Simulation summary

With HSE06 on r2SCAN geometries, we obtain for Pt on Si's site at the Frank partial of vacancy type in elemental silicon (Fd-3m, #227) (Burgers vector 1/3⟨111⟩, line along ⟨110⟩, fault plane (111), core structure: 5/7 ring, with every atom fourfold, one defect per 15.4 Å of line) (remark: not checked against measurements) an equilibrium charge state q at the dislocation core for E_F = E_VBM + E_g/2 of 0.00 e, a stable q (bulk site, E_F − E_V = E_g/2) of 0.00 e, a Fermi level above the bulk VBM at which the defect at the core changes between charge states 0 and -1 of 0.71 eV, a Fermi level above the bulk VBM at which the defect at the core changes between charge states -1 and -2 of 0.84 eV, a Fermi level above the bulk VBM at which the defect in the bulk changes between charge states +2 and +1 of 0.07 eV and a Fermi level above the bulk VBM at which the defect in the bulk changes between charge states +1 and 0 of 0.35 eV.
With r2SCAN on r2SCAN+rVV10 geometries, we obtain for the reaction Ti-O + CH3OH → Ti-OCH3 + H-O of one molecule with one Ti-O bond in TiO2 glass (attack on the Ti of an TiO6 unit at one 1.84 Å bond chosen for a low saddle point, leaving O shared by 2 Ti with a bridging angle of 101°) (remark: the same calculation in r2SCAN+rVV10 missed its lab check on reaction energies; a learned potential made the glass; other bonds change too; the search is unsure in glasses with a metal; includes a lasting rearrangement of the glass) a ΔE_rxn (vs. free molecule + empty glass, negative = favourable) of 0.53 eV.
With HSE06 hybrid DFT, we obtain for C on an outer N site in free-standing monolayer MoSi2N4 (remark: a carrier spreads over the cell; such sites, shapes and spins missed their lab check) a total magnetic moment (spin only) in charge state 0 of 1 μ_B, a C–Si bond length to the nearest neighbor (q = 0) of 1.76 Å and a C Bader charge, charge state 0 of -2.73 e.
With HSE06 hybrid DFT, we obtain for a regular Si–Si bond with a single additional O atom, near the SiO2/unstrained Si0.25Ge0.75(001) interface (at a depth of 0.7 Å in the Si0.25Ge0.75 from interface 2) (remark: one site in one model; its rebonding leaves an atom further out short of a bond) a total spin moment in charge state -1 of 1 μ_B, a shortest bond length of the O atom, to Si, charge state -1 of 1.644 Å, an atomic charge of O in the intrinsic atomic orbital basis, charge state -1 of -0.90 e and a maximum Hirshfeld spin moment on a single atom (Si), charge state -1 of 0.52 μ_B.